Simulation summary

compound & system & method & remark & C_Q(¹¹⁵In) [MHz] \\
\hline
amorphous InGaZnO4 & In atom (bonded to 6 O; 2.70 Å from the defect) at interstitial H (charge -1; as a hydroxyl; nearest metals Zn at 2.6 Å, Zn at 2.7 Å, In at 2.7 Å, In at 2.9 Å and Zn at 3.4 Å) & HSE06 on r2SCAN geometries & such values missed their lab check, which had only other elements; a learned potential made the glass; it may ionize in a larger cell; metals trap two of the electrons, and in HSE06 such forms are almost never as stable as charge +1 & -279 \\